crystal, symmetry, functional, result
Rb2TcOBr4, P4/mmm, r2SCAN+rVV10, net moment 0.00 μB per atom
BiGeTe3, #162, r2SCAN+rVV10, energy of formation -0.19 eV per atom
Fe3InN, #221, r2SCAN, density 8.12 g/cm³; energy above competing phases 86 meV/atom; cohesive energy 4.22 eV/atom; states at Fermi level 0.17 per eV per atom
double perovskite Ba2CdWO6, Fm-3m, DD-r2SCANH with spin-orbit coupling, computed band gap 5.26 eV